First-principles data

Compound; Theory; Remark; Static dielectric constant ε0
a-Ge–As–Se (21 at.% Ge, 48 at.% As and 31 at.% Se); DFT (r2SCAN); a learned potential made the glass; 12.434
a-SiAlBON (23 at.% Si, 9.9 at.% Al, 8.2 at.% B, 30 at.% O and 28.8 at.% N); DFT (r2SCAN); a learned potential made the glass; 6.382
amorphous hafnium zirconium yttrium oxide (Zr/(Hf+Zr+Y) = 0.13, Y/(Hf+Zr+Y) = 0.07); DFT (r2SCAN); a learned potential made the glass; 18.901
a-SiBON (22.5 at.% Si, 15.6 at.% B, 48.9 at.% O and 13 at.% N); DFT (r2SCAN); a learned potential made the glass; 4.323
amorphous La44Zr32Al24 oxynitride with 27% N; DFT (r2SCAN); a learned potential made the glass; 22.111
amorphous Ge34Te66; DFT (r2SCAN); a learned potential made the glass; 27.817
a-Ge–As–Te–Se (22 at.% Ge, 20 at.% As, 29 at.% Te and 29 at.% Se); DFT (r2SCAN); a learned potential made the glass; 13.827
amorphous Si38Al5Te57 oxide; DFT (r2SCAN); a learned potential made the glass; 12.425